First-principles data

Formula	Space group	System	Functional	Result
Pd2Ni6GeSi7	Pm	uniaxial [010] strain of -2.25%, laterally clamped	MS2	density of states within about 0.4 eV of the Fermi level 0.276 states/eV per atom
Nb2W2SSe7	Pm	-2% biaxial strain in the (001) plane	GFN1-xTB (tight binding)	density of states within about 0.4 eV of the Fermi level 0.560 states/eV per atom; mean in-plane stress, positive in tension -2.994 GPa
TaSiC2	P3m1	uniaxial [11-20] strain of -4.5%, laterally clamped	GGA-PBEsol	density of states within about 0.4 eV of the Fermi level 0.351 states/eV per atom
Pd4GeSi	P-6	biaxial ε_∥ = -1.5%, (0001) plane	GGA-PBEsol	density of states within about 0.4 eV of the Fermi level 0.215 states/eV per atom; energy relative to the unstrained cell 2.708 meV/atom; mean in-plane stress, positive in tension -2.028 GPa